compound; symmetry; functional; lattice constant a [Å]; lattice parameter c [Å]; experiment
Fe₂As (diiron arsenide); No. 129; PBEsol; 3.555; 5.780; a = 3.634, c = 5.985 Å (Cu2Sb type)